DFT results

rev-vdW-DF2 run on ordered MoS0.5Te1.5 in P-3m1, #164, -1.5% biaxial strain in the (0001) plane finished: lattice constant a = 3.388 angstrom, c = 27.50 angstrom, density ρ = 7.374 g/cm³, average nearest-neighbour interatomic distance = 2.624 angstrom, shortest Mo–neighbor distance in the first coordination shell = 2.446 angstrom, distance from molybdenum to the furthest atom in its first coordination sphere = 2.724 angstrom